{"compound": "CdYCsCl6", "space_group": "#149", "method": "MACE-MPA-0 (machine-learned potential)", "elastic modulus C44 [GPa]": 3.85, "isotropic Poisson ratio (VRH)": 0.282, "speed of sound (longitudinal, polycrystalline) [km/s]": 2.427, "v_t (polycrystal) [km/s]": 1.338, "Debye temperature from elastic wave velocities [K]": 132.7}
{"compound": "Sn6Cu3Ni2Co", "space_group": "#156", "method": "MACE-MPA-0 (machine-learned potential)", "elastic modulus C44 [GPa]": 47.82, "isotropic Poisson ratio (VRH)": 0.327, "speed of sound (longitudinal, polycrystalline) [km/s]": 4.092, "v_t (polycrystal) [km/s]": 2.076, "Debye temperature from elastic wave velocities [K]": 262.9}